DFT results

Within PET-OMAD-S (machine-learned potential), ScTaPb3Ge (C2, monoclinic) is found to have an E_f of 0.1 eV per atom.
bcc elemental tantalum(1 1 1) surface (16.3 Å thin film) was studied in DFT-PBE, where its DOS near EF (about ±0.2 eV) equals 1.258 states/eV per atom.
MgZnSi2O6 (R3, rhombohedral) was studied in PBEsol+D3(BJ) (remark: doubtful: it includes the strain energy of another functional's geometry), where its E_f equals -2.6 eV per atom.
Within DFT-r2SCAN, the neutral point defect Vac_Se (site 2 of 3) in ordered WS1.25Se0.75 (P3m1, trigonal) (supercell size: 36 atoms, reference: pure elements) (remark: doubtful: it includes the strain energy of another functional's geometry) is found to have an E_f of 2.5 eV.
Ta5NbN6 (P-62m) was studied in DFT-PBEsol, where its C33 equals 713.8 GPa and its C44 equals 202.8 GPa.
The (110) surface of orthorhombic tridymite (SiO2) (C2221) (4.4 Å film) was studied in DFT-PBEsol, where its EA equals 2.8 eV. Experiment gives SiO2 (amorphous) an electron affinity of 0.9 eV (300 K, approximate).
Within DFT (LDA), Ge5SSe2Te2(0 1 0) surface (Cm, monoclinic) (8.0 Å thin film) is found to have an EA of 4.5 eV.
The point defect Cl_Se (site 5 of 5) in Hf2Zr2S3Se5 (P3m1, trigonal) (x_Cl = 6.67%) was studied in PBE+D3(BJ) (remark: doubtful: the moment doesn't fit the electron count, so bands are partly filled on this k-mesh), where its total spin magnetic moment of the cell equals 0.536 Bohr magnetons and its maximum site-projected spin moment equals 0.097 Bohr magnetons.
Within DFT-PBE, In2GaAs3 (P1, triclinic) is found to have an average volume per atom of 28 Å^3/atom.
Within DFT-PBEsol, Al substituting for Ge in Ru2GeSi (P4/mmm) (1 in 8) is found to have a cell parameter a of 2.948 angstrom, a unit-cell edge length c of 5.927 angstrom, an average nearest-neighbor distance at the 8-coordinate dopant site of 2.597 angstrom and a volumetric strain based on volume per atom of -0.256 %.
alpha-PbO2-type germanium(IV) oxide(0 1 0) surface (Pbcn, orthorhombic) (10.8 Å thin film) was studied in WC (remark: doubtful: it includes the strain energy of another functional's geometry), where its E_surf equals 1.6 J/m².
Within DFT-PBEsol, Ga4AlP4As (Imm2, orthorhombic) is found to have a calculated E_gap of 1.4 eV.
The neutral point defect Va_N (next to 3 Mo and 3 V) in VMo3N4 (P-3m1, trigonal) (supercell size: 32 atoms, reference: pure elements) was studied in PET-OMat-S (machine-learned potential), where its E_f equals 2.1 eV.
MgCuZnO3(11-20) surface (P3m1, trigonal) (8.0 Å thin film) was studied in DFT-PBEsol, where its DOS near EF (about ±0.2 eV) equals 0.387 states/eV per atom, its degree of spin polarisation around EF equals -60.68 % and its maximum site-projected spin moment equals 0.543 Bohr magnetons.
Ge7C (Cm) was studied in DFT-r2SCAN, where its DOS near EF (about ±0.2 eV) equals 0.059 states/eV per atom.
Within WC, MoCrB2(1 1 0) surface (I41md, tetragonal) (6.4 Å thin film) (remark: doubtful: it includes the strain energy of another functional's geometry) is found to have an E_surf of 3.2 J/m².
Within DFT-r2SCAN, the (010) surface of YCN (C2/m) (5.6 Å film) is found to have an ionization energy of 2.6 eV.
Within DFT-PBE, Hf2Ti2CN(0 1 0) surface (Cmmm, orthorhombic) (3.8 Å thin film) is found to have an E_surf of 2.4 J/m².
A 2D form of HfSSe (C2/m, monoclinic) (5-layer) was studied in PBE+D3(BJ), where its EA equals 5.2 eV.
Within vdW-DF-cx, a 2D form of aurous bromide (AuBr) (P42/ncm, tetragonal) (3-layer) is found to have a calculated minimum vertical band gap of 1.532 eV.
Within WC, the (11-20) surface of NiTeSe (P3m1) (5.6 Å film) is found to have a calculated E_gap of 0.0 eV.
The (1 0 0) face of ditantalum pentoxide (Ta2O5) (Cmmm, orthorhombic) (5.8 Å thin film) was studied in HSE06@PBE, where its ionization energy equals 7.3 eV.
Sn2Ge2CSi7 (Cm) was studied in DFT-PBE, where its E_f equals 0.3 eV per atom.
Sb6Te5Se (P3m1, trigonal) was studied in PBE+D3(BJ) (remark: doubtful: the gap is so narrow that the bands may be crossed or inverted), where its calculated E_gap equals 0.1 eV.